## terbium tin telluride (Tb5SnTe4) [I4/m], face: (0 0 1)
PBEsol results
remark: 97% if the elements aren't told apart
relative area of the most exposed facet family in the Wulff construction: 63 %

## SrAg9Ga2 intermetallic [I4_1/amd]
r²SCAN results
bulk modulus: 81 GPa

## V4GaAlN2 [P-6m2], (10-11) surface
r²SCAN results
surface energy: 1.92 J m-2

## VW intermetallic [Cmmm]
r²SCAN results
magnetic moment per atom: 0.00 μB per atom

## LiGaSe2 [Pna21]
r²SCAN results
calculated E_gap: 2.73 eV
measured: band gap = 3.57 eV

## YNi4Pt intermetallic [Cmmm], (111) slab
r²SCAN results
WF: 4.23 eV

## MgNi15Si8O32 [C2/m]
r²SCAN+U results
formation energy per atom: -2.12 eV/atom

## LaGeBi(151) [Cmcm]
r²SCAN+rVV10 results
WF: 4.04 eV

## SrCd2As2 [P-3m1], neutral Cd vacancy
r²SCAN+rVV10 results
ΔM_tot per vacancy: 0.00 Bohr magnetons

## Hf36CoSi17C18 [P-6m2], NM calculation
r²SCAN results
formation energy per atom: -0.82 eV/atom

## In2TeSe2 [I4_1md]
r²SCAN results
electronic part of the relative permittivity at the r²SCAN level: 5.76

## barium iridium oxide (Ba8IrO2) [C2/m]
r²SCAN results
density ρ: 4.00 g/cm³
E_hull (compound itself excluded from the hull): 30 meV per atom
cohesive energy (E_coh): 3.73 eV/atom
electronic DOS g(EF): 0.53 per eV per atom

## magnesium scandium oxide (MgSc2O4) [Fd-3m], NM calculation
r²SCAN+U+rVV10 results
density ρ: 3.56 g/cm³

## BaSb2 [P21/m], (013) surface
r²SCAN+rVV10 results
surface energy: 0.59 J m-2

## praseodymium indium oxide (Pr3InO) [Pm-3m], (111) slab
r²SCAN results
WF: 3.40 eV

## LaGdO2 [R-3m]
r²SCAN results
shear elastic modulus: 79 GPa
E: 196 GPa